DFT results

Within ωB97X-D3(BJ), gaseous TiCl4(PH3)⁻ (doublet, in loosely held pieces, anion of: tetrachloro(phosphine)titanium) is found to have a Hirshfeld charge on Ti of 0.26 e, a Hirshfeld charge on each Cl atom of -0.31 e, a spin population (Hirshfeld) of the titanium atom of 0.89 and a Hirshfeld spin population per Cl atom of 0.03. an extra Co atom in borophosphosilicate glass with three B and two P to 14 Si (charge 0, mean over cells' lowest sites) was studied in r2SCAN meta-GGA (remark: the glass is a bond-switching model), where its q_Bader(Co) equals 1.39 e and its total magnetisation equals 3 Bohr magnetons. Within r2SCAN+rVV10, an anatase TiO2 supercell of 16 formula units with 1 Pb and 2 Ta substituting for Ti (stress-free P1 structure, lowest-energy arrangement identified, parent anatase axes, a ≤ b) (remark: this method missed its lab check; the cell is polar, so this may be a frozen ferroelectric's response) is found to have a frequency of the soft mode polarized along a of 242 cm^-1, a soft-mode frequency along the b axis of 246 cm^-1, a frequency of the soft mode polarized along c of 263 cm^-1, a relative weight of the soft mode in the phonon part of the permittivity (E ∥ a) of 0.12, a ratio of the soft-mode dielectric strength to the ionic permittivity along b of 0.32 and a fractional soft-mode contribution to ε_ion along c of 0.13. Within DFT (PBEsol), Ti36Si24N40 with an amorphous structure (liquid-quenched) (remark: not fully relaxed; a learned potential made the glass) is found to have a characteristic distance from Si to its nearest Si neighbour of 2.40 Å, a typical distance from Si to its nearest Ti neighbor of 2.61 Å, a typical distance from Si to its nearest N neighbor of 1.80 Å, a characteristic distance from Ti to its nearest Ti neighbour of 2.83 Å, a typical distance from Ti to its nearest N neighbor of 1.96 Å and a characteristic distance from N to its nearest N neighbour of 2.70 Å. Within r2SCAN with semicore states, a Ga atom (bonded to 5 O at 1.86 to 1.99 Å) in amorphous Ga-Zn mixed oxide with a molar Ga-to-Zn ratio of 1:1 (quenched, defect-free, sample ID 8) (remark: such values missed their lab check; a learned potential made the glass) is found to have a NQCC C_Q for Ga-71 of 11.7 MHz. N on O's site next to W on Hf's site in HfZrO4 (Pc) (polar orthorhombic phase, Hf and Zr in alternate (001) planes, charge +3, at a 3-fold site of O, C1 symmetry) was studied in RPBE at r2SCAN's lattice (remark: the structure may be metastable in r2SCAN), where its d(N–O) at the defect equals 1.472 Å. The band of the symmetric C-H stretch of CH3 bonded to Si (3 modes per cell) at the reacting site after the step SiMe3(NMe2) → SiMe3* + NMe2* on bare InP(110) surface (cell area 1.5 nm²) was studied in DFT (PBEsol) (remark: not checked against measurements; the product may have lower forms; rough, from few k-points), where its sum of the two in-plane components of the infrared intensity per cell equals 58 km/mol. The band of the bend of OH bonded to Hf and Si (mixed with the Si-O stretch of OH bonded to Si; bend of OH bonded to Si; the higher in wavenumber of 2 such; 2 modes per cell) at the reacting site before the step Hf-O-H* + InMe3 → Hf-O-InMe2* + CH4 (earlier: HfCl4 binds at O-H and loses Cl as HCl, then H2O replaces the grafted group's Cl with OH, releasing HCl (three times)) on α-cristobalite SiO2(101) slab bearing 4.9 single silanols (≡Si-OH) per square nanometer of surface (cell area 1.6 nm²) was studied in r2SCAN+rVV10 (remark: such values missed their lab check in r2SCAN+rVV10), where its harmonic freq. (intensity-weighted avg.) equals 1004 cm^-1. Within PBEsol on HSE06 geometries, a defect pair of Mg on a lattice site and B on a lattice site in C (No. 227) (charge +1, spin 1, about C3v symmetry, nucleus: C with 4 C at 1.48 to 1.55 Å, 1.48 Å from the atom with the most spin, mean of 3 alike) is found to have a carbon-13 contact hyperfine coupling of -5.25 MHz, an axial component b of the carbon-13 hyperfine tensor (A∥ = a + 2b) of 1.01 MHz and a Voronoi spin population of the atom of 0.008 electrons. The band of the O-H stretch of hydrogen-bonded OH bonded to Hf (one mode per cell) at the reacting site before the step O-H* + HfCl4 → O-HfCl3* + HCl on OH-terminated amorphous HfO2 (6.7 OH nm⁻²) (cell area 1.2 nm²) was studied in r2SCAN+rVV10 (remark: not checked against measurements; one small patch, and a learned potential made the glass), where its infrared intensity I_⊥ (per cell, field perpendicular to the surface plane) equals 35 km/mol. A C atom (in a molecule with no bond to the surface; bonded to O and 3 C; C-O 1.42 Å, C-C 1.53 Å) of intact adsorbed Hf(OtBu)4 on β-Si3N4(0001) with 6.0 NH2 and 6.0 NH per nm² (coverage 0.67 per nm²) was studied in r2SCAN+rVV10, where its vertical offset Δz from the highest non-H atom of the pre-adsorption surface equals 7.1 Å. Within DD-PBE0 on HSE06 geometries, a Tc atom occupying a Mg lattice site in MgO (charge +2, spin 3/2, about Oh symmetry, nucleus: O with 1 Tc at 2.02 Å and 5 Mg at 2.15 to 2.24 Å, 2.02 Å from the atom with the most spin, mean of 6 alike) is found to have a ¹⁷O Fermi contact term of -1.89 MHz, an axial component of the ¹⁷O hyperfine tensor, (A∥ − A_iso)/2 of 3.04 MHz, a ¹⁷O nuclear quadrupole coupling e²Qq/h of -3.05 MHz and a Voronoi spin population of the atom of 0.092 electrons. *(CH3)2NNH2 → *CH3N(CH2)NH2 + *H on CH2CHCH2*-precovered Mo(110), 2.7 CH2CHCH2* nm⁻² (surface cell area 1.12 nm²) was studied in harmonic transition-state theory on optB88-vdW//rev-vdW-DF2 (remark: the same calculation in rev-vdW-DF2 missed its lab check on clean surfaces' barriers; may be too fast, as any rise to the separated fragments isn't counted), where its 200 °C forward rate constant, log10(k/s⁻¹) equals 7.9, its 300 °C forward rate constant, log10(k/s⁻¹) equals 8.6 and its 400 °C forward rate constant, log10(k/s⁻¹) equals 9.1. An O atom (bonded to 3 In and 1 Ga at 1.85 to 2.51 Å) in amorphous In-Ga mixed oxide with a molar In-to-Ga ratio of 1:1 (quenched, defect-free, sample ID 6) was studied in LAK on r2SCAN geometries (remark: such values missed their lab check; a learned potential made the glass), where its ¹⁷O C_Q equals -3.66 MHz. Within DD-r2SCAN, a defect pair of a N vacancy and a Hf atom occupying an Al lattice site in AlN (spin state with total moment 1 μB for defect charge +1 and 2 μB for defect charge 0) (remark: such values missed their lab check) is found to have a vertical PL energy, conduction band electron captured by the defect at q = +1 of 2.07 eV, an optical ionization energy (vertical) for electron detrapping from charge 0 of 3.61 eV, a classical (Franck-Condon) emission energy for radiative hole capture at charge 0 of 3.03 eV and a vertical photoionization energy for hole emission from charge state +1 of 4.58 eV. Within r2SCAN with a full core hole, an O atom (neighbours Ga at 1.98 Å (which has 5 O), In at 2.07 Å (4 O), In at 2.08 Å (5 O); 3.18 Å from the defect) at an O vacancy (charge +2; the missing O was bonded to 2 In, 1 Ga and 1 Zn; nearest metals In at 2.3 Å, Zn at 2.5 Å, In at 3.0 Å, Ga at 3.3 Å and Ga at 3.4 Å) in a-InGaZnO4 (cooling rate 270 K/ps) (broadened by 1 eV, energy scale aligned to the experimental peak of ZnO) (remark: such values missed their lab check; a learned potential made the glass; includes a lasting rearrangement of the glass) is found to have an O K-edge XANES onset energy at σ = 0.25 Mb of 531.31 eV, a center of mass of the O K-edge XAS spectrum between 528 and 548 eV of 538.54 eV, a location of the 1st of 3 maxima in the O K-edge absorption cross-section of 532.6 eV, an absorption peak position E_peak at the O K edge (peak 2 of 3) of 539.7 eV and an O K-edge photoabsorption peak location (no. 3 of 3) of 544.3 eV. Within r2SCAN-D4/SMD//B3LYP-D4, aqueous-phase acidic hydrolysis of the silicon–nitrogen bond by H3O⁺ in silicon nitride modeled as the Si(NH2)3-NH2 cluster (+1 explicit H2O, [etchant] = 1 M, associative route) (remark: this method missed its lab check; the change with temperature is unreliable; with so few waters the barrier may be far off; ωB97M-V's Si-N barriers are far below those from measured etch rates) is found to have a common logarithm of the transition-state theory (TST) rate per bond per second in 1 molar etchant at 80 °C of 7.8 and a common logarithm of the transition-state theory (TST) rate per bond per second in 1 molar etchant at 160 °C of 9.1. Ar trapped at a vacancy of Si in Ti5Si3 (No. 193) (Ar coordinated by 8 Ti, vacancy formation energy included, Ar referenced to Ar gas and removed Si to elemental Si) was studied in RPBE on rescaled r2SCAN geometries (remark: not checked against measurements), where its dissolution energy neglecting zero-point vibrations equals 8.25 eV and its dissolution energy with r2SCAN zero-point correction equals 8.28 eV. Within r2SCAN molecular dynamics, the recoil ejection of AlH from the surface of initially adsorbate-free Al(111) slab with H added at an areal density of 1.2 nm⁻² (kick along the outward normal to the group AlH as a whole, which has 9 Al-Al and 2 H-Al bonds to the surface and whose Al lies 0.86 Å below the highest atom, 0.83 nm² cell at 0 K, one trajectory after a recoil of 4.734 eV, the departing fragment being the kicked atoms with any ligands that hung on them, less any that have broken away) is found to have a magnetic moment within the departing fragment's atomic spheres at 9.24 fs of 0.00 Bohr magnetons, a magnetic moment within the departing fragment's atomic spheres at 19.11 fs of 0.00 Bohr magnetons, a magnetic moment within the departing fragment's atomic spheres at 29.6 fs of 0.00 Bohr magnetons, a magnetic moment within the departing fragment's atomic spheres at 40.8 fs of 0.00 Bohr magnetons, a magnetic moment within the departing fragment's atomic spheres at 52.83 fs of 0.00 Bohr magnetons and a magnetic moment within the departing fragment's atomic spheres at 65.39 fs of 0.00 Bohr magnetons. the reaction Cu(acac)* → Cu(CH3C(O)CHC(CH2)O)* + H* on Al/Cu-terminated η2-CuAl(001) (axes b < c < a) (acac: acetylacetonate) was studied in optB88-vdW//rev-vdW-DF2 (remark: the same calculation in rev-vdW-DF2 missed its lab check), where its activation energy (E_a) relative to the adsorbed reactant state equals 1.05 eV. Within DD-PBE0 on HSE06 geometries, Au on Ga's site in wurtzite GaN (P63mc) (charge -1, spin 1/2, about C3v symmetry, nucleus: Ga with 4 N at 1.88 to 1.96 Å, 3.21 Å from the atom with the most spin, mean of 6 alike) is found to have a ⁶⁹Ga quadrupole coupling constant of -17.2 MHz and a Voronoi spin population of the atom of -0.001 electrons. Within PBEsol on r2SCAN geometries, vacancy-mediated Mg diffusion in Nb2N (No. 162) (substitutional on the Nb site, paired with V_Nb) (remark: not checked against measurements; activation energies built on it missed their lab check) is found to have an E_m in the (001) plane of 3.34 eV, an E_m (3D), upper bound of 3.76 eV and a highest transition-state energy among the impurity hops, referenced to the ground-state impurity–vacancy complex of 1.53 eV. Within HSE06 hybrid DFT, 12.5 cat% Ce-doped t-ZrO2 (P42/nmc) with dopants filling, one after another, neighboring cation layers normal to the polar-phase a axis (relaxed lattice, Zr28Ce4O64 simulation cell) (remark: not checked against measurements) is found to have a minimum pseudocubic lattice parameter of 5.114 Å, a pseudocubic lattice parameter b_pc, with a_pc ≤ b_pc ≤ c_pc of 5.115 Å and a pseudocubic long-axis length of 5.239 Å. Within LC-ωPBE-D3(BJ)/SMD//B3LYP-D4, the aqueous reaction H3PO4 + Al(OH)2(NHAlCl2(H2O))(H2O) → P(O)(OH)2(OAlCl2(H2O)) + Al(OH)2(NH2)(H2O) (purely implicit solvation in pure water, undissociated molecules at 1 M) (remark: checked against only a few measurements) is found to have a Gibbs free energy change for the reaction at 25 °C of -56.6 kJ mol⁻¹. Within r2SCAN+rVV10, the band of the symmetric Ru-C stretch of CH2 bonded to three Ru (one mode per cell) at the reacting site after the step Me* → CH2* + H* (earlier: Me is adsorbed alone) on clean (0001) surface of ruthenium (cell area 1.0 nm²) (remark: such values missed their lab check in r2SCAN+rVV10; the product may have lower forms) is found to have a harmonic normal-mode frequency of 549 cm^-1. the first intermediate in the aqueous cleavage of the Si-As bond of SiF3-AsH2 (a cluster model of arsenic-doped silicon) by OH⁻ (3 further explicit waters, etchant at 1 mol/L, associative path; at this point: adduct) was studied in ωB97M-V/SMD//B3LYP-D4, where its Si-As Wiberg bond order (bond to the leaving group) equals 0.88, its q_IAO(central Si) equals 1.72 e, its partial charge on the leaving arsenic from intrinsic atomic orbital analysis equals -0.17 e and its Wiberg bond index of the newly formed Si–O bond equals 0.68. the gas-phase proton-transfer reaction W(CH3)6 + N2H4 → W(NH2NH)(CH3)5 + CH4 was studied in transition-state theory with Eckart tunneling on PBE0-D3(BJ)//ωB97X-D3(BJ) (remark: the same calculation in ωB97M-V missed its lab check on rates), where its log₁₀ of the second-order rate constant (cm³ molecule⁻¹ s⁻¹) in the infinite-pressure limit at 100 °C equals -24.1, its log₁₀ of the second-order rate constant (cm³ molecule⁻¹ s⁻¹) in the infinite-pressure limit at 200 °C equals -22.5, its log₁₀ of the second-order rate constant (cm³ molecule⁻¹ s⁻¹) in the infinite-pressure limit at 300 °C equals -21.4 and its log₁₀ of the second-order rate constant (cm³ molecule⁻¹ s⁻¹) in the infinite-pressure limit at 400 °C equals -20.6. Within r2SCAN meta-GGA, a Ga atom (bonded to 4 O; 3.96 Å from the defect) at an O vacancy (charge 0; the missing O was bonded to 3 Ga; nearest metals Ga at 1.5 Å, Ga at 1.6 Å, Ga at 2.6 Å, Ga at 3.5 Å and Zn at 3.5 Å) in In-Ga-Zn oxide (amorphous, 1:4:1 metal atomic ratio) (remark: not checked against measurements; a learned potential made the glass; with the core hole its sign may differ) is found to have an initial-state Ga 1s core-level shift (CLS) from the mean Ga binding energy in the defect-free film of -0.20 eV and an initial-state ΔBE(Ga 1s) vs. the same atom without the defect of -0.35 eV. Within r2SCAN meta-GGA, a Ga atom (bonded to 4 O; 3.40 Å from the defect) (the higher in shift of 2 such) at an O vacancy holding one H (charge -1; as H on metal; the missing O was bonded to 2 In, 1 Ga and 1 Zn; nearest metals In at 2.1 Å, Zn at 2.1 Å, Ga at 2.3 Å, In at 2.9 Å and Ga at 3.4 Å) in amorphous In-Ga-Zn oxide (In:Ga:Zn = 2:3:1) (remark: not checked against measurements; a learned potential made the glass; it may ionize in a larger cell; metals trap two of the electrons, and in HSE06 such forms are almost never as stable as charge +1; without the cell's charged background, about 0.2 eV higher per unit of positive charge; with the core hole its sign may differ) is found to have an initial-state Ga 1s core-level shift (CLS) from the mean Ga binding energy in the defect-free film of -0.01 eV and an initial-state ΔBE(Ga 1s) vs. the same atom without the defect of -0.03 eV. Within LDA + Landauer transport, the Ru-doped Σ7 (321)[-111] symmetric tilt grain boundary of fcc Cu (substitutional solute on the Cu site, 1.05 atoms nm⁻²) (remark: the same calculation in r2SCAN missed its lab check on pure metals' clean boundaries; what a magnetic solute adds depends strongly on the functional; the functionals differ on the solute's moment; may not be converged; its magnetic state is unsure) is found to have a segregation-induced change in GB specific resistance of 0.173 fΩ m², a specific resistance of 0.324 fΩ m², an average electron reflection coefficient of 27.1 % and a Landauer conductance per unit area of 0.8359 ×10¹⁵ S/m². A free-standing 0.44 nm thick (10-10) film of Al3Pt2 (No. 164) (4 atomic layers, symmetric Al termination) was studied in r2SCAN meta-GGA, where its DOS at E_F equals 0.309 states/(eV atom). An In atom (bonded to 6 O at 2.13 to 2.47 Å) in amorphous In-Zn mixed oxide with a molar In-to-Zn ratio of 1:2 (quenched, defect-free, sample ID 7) was studied in LAK on r2SCAN geometries (remark: such values missed their lab check, which had only other elements; a learned potential made the glass), where its C_Q (e²qQ/h) of ¹¹⁵In equals 227 MHz.